[HSE06] baddeleyite-type hafnia, complex of a substitutional magnesium impurity at the hafnium site and an oxygen monovacancy (MgHf–VO), charge +1, spin 1/2, on the O site with 3 Hf at a mean 2.08 Å, about C1 symmetry, nucleus: Hf with 7 O at 2.08 to 2.29 Å, 3.88 Å from the atom with the most spin (remark: this charge is never the stable one; the isotropic part lacks core polarization): Hf-177 isotropic HFCC = -2.16 MHz, axial part (A∥ − A_iso)/2 of the ¹⁷⁷Hf hyperfine tensor = -0.06 MHz